DFT results

| Compound | Case | Method | Remark | Result |
|---|---|---|---|---|
| wurtzite GaN with Lu on 8.33% of the cation sites | (0001) film at +3% biaxial strain, one quasi-random Ga44Lu4N48 cell | r²SCAN+rVV10 | - | unit-cell volume per cation site 24.33 Å³; unit-cell c/a ratio 1.539; average internal parameter u 0.3876; mean in-plane stress (tensile positive) 10.7 GPa |
| a-InGaZnO4 | O atom (bonded to 2 In and 3 Zn; to 1 In and 3 Zn without the defect; 3.28 Å from the defect) at interstitial H (charge -1; as a hydroxyl; nearest metals Zn at 2.4 Å, Zn at 2.5 Å, Ga at 2.5 Å, Ga at 2.5 Å and In at 2.8 Å) | r2SCAN | not checked against measurements; a learned potential made the glass; metals trap two of the electrons, and in HSE06 such forms are almost never as stable as charge +1; without the cell's charged background, about 0.2 eV higher per unit of positive charge; with the core hole its sign may differ | O 1s binding energy shift without final-state effects, relative to the O average in the defect-free film -0.34 eV; change in the atom's initial-state O 1s binding energy on introducing the defect 0.31 eV |
| gaseous SnCl2(NH2)2 | name: diamidodichlorotin | binary-encounter-Bethe (BEB) theory on Hartree-Fock orbitals with an ωB97M-V threshold | not checked against measurements | peak value of the total electron ionisation cross-section Q_ion 14.1 Å²; electron energy E_max at peak ionization cross section 73 eV |
| isolated Cr⁰–Kr⁰ atom pair | most stable electronic state found, E = 0 for the dissociated atoms | scalar-relativistic LDA | not checked against measurements | potential energy of interaction with the atoms 1.2 Å apart 51.16 eV; potential energy of interaction with the atoms 1.3 Å apart 33.82 eV; potential energy of interaction with the atoms 1.4 Å apart 22.47 eV; potential energy of interaction with the atoms 1.5 Å apart 14.93 eV; potential energy of interaction with the atoms 1.6 Å apart 9.895 eV; potential energy of interaction with the atoms 1.8 Å apart 4.379 eV |
| N2H4/Ru(10-11) | - | detailed balance with unit sticking on rev-vdW-DF2 | this method missed its lab check on binding energies | log10 k_des(200 °C) in s⁻¹ -1.6; log10 k_des(300 °C) in s⁻¹ 1.7; log10 k_des(400 °C) in s⁻¹ 3.9 |
| reaction Mo(CH2CHCH2)Cp(CO)2* → Mo(cyclo[CCHCHCHCH])(CH2CHCH2)(CO)2* + H* on Mo(110) precovered with 1.7 (Cp) per nm² | in-plane cell area 1.75 nm² | rev-vdW-DF2 | this method missed its lab check on clean surfaces' barriers; an adsorbed state may be short-lived | activation energy from the adsorbed reactant 1.14 eV |
| clean Ga-adatom GaN(0001)-(2×2) surface | reaction H2(g) → H* + H* (dissociative adsorption; H goes to the Ga adatom and H to the Ga rest atom) at an adatom and the nearest rest atom (bare Ga and bare Ga), A = 1.05 nm² per surface cell | rev-vdW-DF2//r²SCAN+rVV10 | r2SCAN+rVV10 missed its lab check on barriers | activation energy from the adsorbed state 0.34 eV; apparent barrier referenced to separated reactants 0.22 eV; reverse activation barrier Ea(rev) 1.30 eV; Ea,overall (largest energy increase from any state to a later one) 0.34 eV |
| gas-phase dissociation Sn(OH)(dmamp) → Sn(OH) + dmamp | dmamp: 1-dimethylamino-2-methyl-2-propoxo | PBE0-D3(BJ)//ωB97X-D3(BJ) | not checked against measurements | ΔE_diss(0 K) 3.96 eV |
| amorphous In-Ga-Zn oxide (In:Ga:Zn = 1:4:1) | Ga atom (bonded to 4 O at 1.85 to 1.95 Å), defect-free, quenched sample 2 | LAK on r²SCAN geometries | such values missed their lab check; a learned potential made the glass | quadrupole interaction constant C_Q of the ⁷¹Ga nucleus 19.8 MHz |
| gaseous AsOF | name: fluorooxoarsenic | ωB97X-D3(BJ) | - | As–O interatomic distance 1.593 Å; As–F interatomic distance 1.745 Å; θ_F-As-O 106 degrees |
| CH3CHCH* → CH3CCH* + H* on Rh(111) | - | r²SCAN+rVV10//rev-vdW-DF2 | not checked against measurements; the slab's lower magnetic state isn't used | reaction energy at infinite separation of the adsorbed species -0.50 eV |
| lone vanadium atom on a free-standing one-layer 1H-NbS2 membrane with one missing S atom in the top face | - | r²SCAN+rVV10 on rev-vdW-DF2 geometries | not checked against measurements; noisy, as this method makes the sheet falsely magnetic | energy barrier for penetration through the sheet from above, measured from the landing site 1.77 eV; bottom-to-top penetration barrier (Eb) from the as-landed adsorbed state 2.05 eV |